Computed values

According to DFT-HSE06, C on O's site next to Sc on Hf's site in monoclinic HfO2 (P21/c) (charge +1, spin 1, on the O site with 3 Hf at a mean 2.08 Å, about C1 symmetry, nucleus: Hf with 7 O at 2.03 to 2.32 Å, 3.16 Å from the atom with the most spin) (remark: the ground state is unsure) has a net spin on the atom (in its Voronoi cell) of 0.020 electrons, a net s spin on the atom (in its PAW sphere) of 0.001 electrons, a net p spin on the atom (in its PAW sphere) of 0.001 electrons and a net d spin on the atom (in its PAW sphere) of 0.016 electrons.
At the HSE06 on r2SCAN geometries level, an O atom (bonded to 1 In and 2 Ga at 1.86 to 2.16 Å) in amorphous InGaZnO4 generated with a cooling rate of 3 K/ps (no defects, quench #6) (remark: such values missed their lab check; a learned potential made the glass) shows a quadrupole coupling C_Q of ¹⁷O of 5.79 MHz.
According to transition-state theory on r2SCAN+rVV10 with PBEsol's prefactor, Zr/Pd(111) (single adatom, B step, triangular microfacet) (remark: this method missed its lab check on barriers; the adatom is metastable, as it's lower once it enters or rearranges the surface; the program warned about an electronic state; the slab's magnetism may be an artefact; only a scale, as the barrier is under 3 kT) has a rate per path of hopping on the terrace (100 °C) of 1.8e+11 s⁻¹, a rate per path of hopping on the terrace (250 °C) of 4e+11 s⁻¹ and a rate per path of hopping on the terrace (400 °C) of 6.2e+11 s⁻¹.
At the DFT-HSE06 level, La on Zr's site next to Y on Zr's site in ZrSiO4 (I41/amd) (charge 0, spin 1, about C1 symmetry, nucleus: O with 1 Si at 1.65 Å and 2 Zr at 2.12 to 2.89 Å, with the most spin) (remark: the defect's images may have set the spin's place) shows an isotropic ¹⁷O hyperfine coupling a of -27.2 MHz, an axial ¹⁷O hyperfine coupling b (A∥ = a + 2b) of -47.2 MHz, a quadrupole coupling eQVzz/h of ¹⁷O of -9.67 MHz, a field-gradient asymmetry η of 0.75, a net spin on the atom (in its Voronoi cell) of 0.579 electrons and a net s spin on the atom (in its PAW sphere) of 0.011 electrons.
At the LDA on r2SCAN+rVV10 geometries level, a freestanding GaN thin film with (0001) orientation and 6 cation layers derived from the wurtzite structure (P63mc) (2×2 supercell, 1 Cl⁻ adsorbed on the positive surface and as many H⁺ on the negative surface per 35 Å² cell) (remark: not checked against measurements; unsure, as the film's gap is nearly or fully closed in r2SCAN+rVV10; without spin, though a triplet is lower in r2SCAN+rVV10; it may have no barrier to the lower form; sensitive to the arrangement of H; only metastable) shows a vacuum level at the polarization's positive face minus that at its negative face of -0.79 eV.
At the harmonic transition-state theory on RPBE//rev-vdW-DF2 level, the reaction AlH3(N(CH3)3)* → AlH2(N(CH3)3)* + H* on Al/Ni-terminated NiAl(110) precovered with 3.2 PF3 per nm² (slab area 0.94 × 10⁻¹⁴ cm² per cell) (remark: may be too fast, as any rise to the separated fragments isn't counted) shows a log10 of the forward rate constant in s⁻¹ (200 °C) of 12.7, a log10 of the forward rate constant in s⁻¹ (300 °C) of 12.8, a log10 of the forward rate constant in s⁻¹ (400 °C) of 12.8 and a log10 of the reaction probability per collision from the gas (300 °C, if the layer doesn't block it) of -0.3.
At the r2SCAN-D4/SMD//B3LYP-D4 with no outer waters level, the aqueous equilibrium [Ru(OH)4(H2O)2] + C2H2O4 ⇌ [RuO(C2O4)(H2O)3] + 2 H2O (ligand, in any protonation state: oxalate) (remark: not checked against measurements, and ωB97M-V/SMD's mean absolute error on binding constants is 9.3 log units) shows a log10 of the equilibrium constant at 25 °C of 13.2.
According to rev-vdW-DF2, the band of the bend of CH bonded to two C and Hf (the 5th highest in wavenumber of 6 such; 4 modes per cell) at the reacting site before the step O-Hf(C5H5)2Cl* + H2O → O-Hf(C5H5)2(OH)* + HCl (earlier: HfCp2Cl2 binds at O-H and loses Cl as HCl) on SiO2(101) (α-cristobalite, 4.9 single silanols/nm²) (computational cell 1.6 nm² in area) (remark: such values missed their lab check in r2SCAN+rVV10) has a harmonic wavenumber (intensity-weighted mean) of 896 cm-1.